DFT results

Calculations on B2 LiMg with MEAM (force field) (remark: without LO-TO splitting) yield a highest zone-center phonon frequency of 275 cm-1.

Calculations on TlGaS2 (space group P-6m2, #187) with PBE+D3(BJ) yield a density of 5.751 g/cm³, a mean distance to the nearest neighbour of 2.483 Å, a lattice constant a of 3.780 Å, a lattice constant c of 15.78 Å and a mean distance from the Tl site to its 4 nearest neighbours of 2.635 Å. In the lab, TlGaS2 (C2/c) shows a density of 5.72 g/cm³ (single crystal, 293 K).

Calculations on anti-CdI2-type Ti2O (+0.5% biaxial strain in the (0001) plane) with DFT-LDA yield a density of states within about 0.2 eV of the Fermi level of 0.358 states/eV per atom, an energy relative to the unstrained cell of 0.671 meV/atom and a mean in-plane stress, positive in tension of 1.832 GPa.

Calculations on Mg4AlSb (space group R-3m, #166) with PET-OMAD-S (machine-learned potential) yield a volume of 24.9 Å³/atom.